interstitial H in amorphous In-Ga-Mg oxide (In:Ga:Mg = 1:1:1), charge -1, as a hydroxyl whose O is bonded to In at 2.10 Å, Mg at 2.10 Å, Mg at 2.32 Å, with the next O 2.04 Å from H
functional: r²SCAN
remark: a learned potential made the glass; this method's wavenumbers just missed their lab check
harmonic O-H stretch wavenumber: 3617 cm-1
O-H bond length: 0.971 Å
Bader charge of H: 0.59 e